Computed values

ordered Mg0.75Zn0.25O in P4/nmm
functional: rigid-ion Morse (force field)
volume: 9 Å³ per atom

YSF in Pnma, -3% biaxial strain in the (001) plane, other dimensions held
functional: DFT (PBEsol)
energy relative to the unstrained cell: 15.60 meV/atom
mean in-plane stress, positive in tension: -4.472 GPa

Y2NO in C2/m
functional: BEEF-vdW
volume: 14 Å³ per atom

AlIn3P3As in Pm
functional: hybrid DFT (HSE06)
theoretical smallest direct gap: 1.618 eV